- Co<sub>2</sub>Zr [Fd-3m], ε<sub>biax</sub> = +0.5% in the (001) plane: EAM (force field) strain-induced change in total energy 0.448 meV per atom, half-trace of the in-plane stress tensor (compression negative) 1.027 GPa
- Sc2AlN3 [Immm], +1% biaxial strain in the (001) plane: PET-OMat-S (machine-learned potential) strain-induced change in total energy 3.116 meV per atom, half-trace of the in-plane stress tensor (compression negative) 4.655 GPa
- Ge2Si [C2/m], -0.5% biaxial strain in the (001) plane: DFT-PBE strain-induced change in total energy 0.529 meV per atom, half-trace of the in-plane stress tensor (compression negative) -0.774 GPa
- CaCu<sub>3</sub>Zn<sub>2</sub> [Cmmm], under uniaxial strain of +3% in the [100] direction: PW91 (remark: doubtful) strain-induced change in total energy 4.092 meV per atom
- AsBiGa<sub>2</sub> [P-4m2], ε<sub>biax</sub> = -1.5% in the (110) plane: DFT-r2SCAN strain-induced change in total energy 3.455 meV per atom, half-trace of the in-plane stress tensor (compression negative) -1.412 GPa
- beta-silicon nitride [P6<sub>3</sub>/m], -1.5% strain along [0001], no Poisson relaxation: SevenNet-l3i5 (machine-learned potential) strain-induced change in total energy 3.837 meV per atom, applied uniaxial stress (σ > 0 for tension) -7.846 GPa
- Sr3Ru2SnO9 [Cmmm], +1.5% biaxial strain in the (001) plane: DFT-PBE (remark: doubtful) strain-induced change in total energy 6.011 meV per atom
- GaInSe<sub>3</sub>, 2D sheet, -1% in-plane uniaxial strain perpendicular to the shortest lattice vector: DFT-PBE strain-induced change in total energy 0.613 meV per atom, in-plane uniaxial stress (+ tensile, − compressive) -0.661 N/m